formula  symmetry  functional  width of the transparency window above the lowest plasmon [eV]  width of the photon-energy interval showing hyperbolic behaviour [eV]  CIELAB chroma  L*  a* value  b* color value (+ yellow, − blue)
cubic Rb₂Au  Fm-3m, cubic  r2SCAN  0.77  0.00  87  77  -17  85
tetragonal K₂SnBi  P4/mmm, tetragonal  r2SCAN+rVV10  0.00  2.21  1  87  -1  0.00
hexagonal CaHgCd  P-6m2, hexagonal  r2SCAN  0.00  0.00  3  83  -1  2
tetragonal Ca₂BrF₂  P4/nmm, tetragonal  r2SCAN  3.63  1.26  8  25  0.00  -8